Simulation summary

According to PBE0-D3(BJ), gaseous AlEt3 has a r(Al-C) between the central atom and the ligand of 1.967 angstrom, an IAO partial charge of the central Al atom of 1.12 e and a QTAIM charge on the central Al of 2.27 e.
At the ωB97X-D3(BJ) level, the product complex for the gas-phase ligand-exchange reaction Sn(CH3)4 + AlH3 → SnH(CH3)3 + AlH2(CH3) (spin multiplicity 1) shows a r_Al–C (bond formed during the reaction) of 1.97 angstrom and a Mayer bond order for the aluminum–carbon bond established in the course of the reaction of 1.03.
At the ωB97X-D3(BJ) level, gaseous AlMeI (name: iodo(methyl)aluminium) shows an aluminum–carbon distance of 1.963 angstrom, an aluminum–iodine distance of 2.480 angstrom and a C–Al–I angle of 116 degrees.
At the ωB97X-D3(BJ) level, the product complex of the gas-phase ligand exchange Ru(C2H5)Cp(CO)2 + AlH(CH3)2 → RuHCp(CO)2 + Al(C2H5)(CH3)2 (spin multiplicity 1) shows a r_Al–C (bond formed during the reaction) of 1.98 angstrom and a Mayer bond order for the aluminum–carbon bond established in the course of the reaction of 0.99.
At the ωB97X-D3(BJ) level, gaseous AlMe2(SiMe3) (name: dimethyl(trimethylsilyl)aluminium) shows a distance from central Al to ligand C of 1.962 angstrom, an aluminum–silicon distance of 2.454 angstrom, a C-Al-C bond angle of 117 degrees, a minimum bond angle θ(C–Al–Si) of 121 degrees and a maximum C–Al–Si valence angle of 122 degrees.
At the ωB97X-D3(BJ) level, an intermediate of the gas-phase ligand exchange Al(CH3)2Cl + AlCl3 → Al(CH3)Cl2 + Al(CH3)Cl2 (singlet, with both the reactant and the product bonds) shows a r_Al–C (bond formed during the reaction) of 2.06 angstrom and a Mayer bond order for the aluminum–carbon bond established in the course of the reaction of 0.70.
At the ωB97X-D3(BJ) level, gaseous AlMe(dmae)⁺ (singlet, cation of: (2-dimethylaminoethoxo)(methyl)aluminium) shows a distance from central Al to ligand C of 1.908 angstrom, an aluminum–oxygen distance of 1.688 angstrom, an aluminum–nitrogen distance of 1.954 angstrom, a C–Al–N angle of 125 degrees, a C–Al–O angle of 142 degrees and a N–Al–O angle of 94 degrees.
According to ωB97X-D3(BJ), the reactant complex of the gas-phase ligand exchange MoH2Cp2 + AlCl3 → MoH2CpCl + AlCpCl2 (singlet) has a r_Al–C (bond formed during the reaction) of 2.85 angstrom and a Mayer bond order for the aluminum–carbon bond established in the course of the reaction of 0.05.